Simulation summary

* triclinic C18H20MnN4O6S2 (P-1): r2SCAN+rVV10 formation energy per atom -0.33 eV per atom
* rhombohedral Ni3Sn2 (R-3m): DFT (r2SCAN) wavelength of the dip in R(λ) 400 nm, reflectance at the local minimum of the reflection spectrum 37 %
* monoclinic K2NiPd2O6 (C2/m): r2SCAN+U shifted to the HSE06 gap n(0) 2.31, high-frequency dielectric constant ε_∞ 5.35, real part of the complex refractive index at 589 nm 2.48, optical anisotropy Δn in the long-wavelength limit 0.359, birefringence at 589 nm 0.450, Abbe's number 9.5
* tetragonal BaMg2F6 (P4/mmm): DFT (r2SCAN) valence-band separation E_v1 − E_v2 0.00 eV
* monoclinic Zr2CoSn2 (C2/m): DFT (r2SCAN) bulk elastic modulus 113 GPa
* C7H4N2O2S2 (P21/c): r2SCAN+rVV10 valence-band separation E_v1 − E_v2 0.00 eV
* Ti2FeIrSb2 (R3m): DFT (r2SCAN) formation energy per atom -0.62 eV per atom
* tetragonal HfRh2Ag (P4/mmm): DFT (r2SCAN) unscreened plasma energy of the conduction electrons 4.18 eV, lowest bare plasma energy over all polarisations 3.63 eV, first (lowest) plasmon energy 12.72 eV, total solar absorptance of an opaque surface 45 %, light transmittance τ_v of a 10 nm layer 13 %, hyperbolic bandwidth 0.00 eV
* ZrRhIn (P-62m): DFT (r2SCAN) (remark: metallic, and in good metals electrons carry most of the heat) electron thermal conductivity k_e at 300 K (WF law) 5.1 W/m-K, B/G 4.66, longitudinal elastic wave velocity (v_l) 4.35 km/s, speed of sound (transverse waves) 1.78 km/s, Debye sound velocity v_D 2.01 km/s, T_Debye 225 K, minimum phonon thermal conductivity 0.62 W/m-K
* orthorhombic SrAlAs (Pnma): r2SCAN+rVV10 optical dielectric constant (real part, 633 nm) 16, imaginary part of the dielectric function at 633 nm 9.6
* rhombohedral Cu2NiMn3O8 (R-3m): hybrid DFT (HSE06) calculated VBM–CBM gap 0.51 eV
* triclinic MgMn4Si8O22 (P1): r2SCAN+U modulus of rigidity 45.3 GPa, modulus of elasticity in tension 115 GPa, Poisson's ratio 0.26, calculated density 3.32 g/cm3, bulk modulus B 75.6 GPa, universal anisotropic index 1.3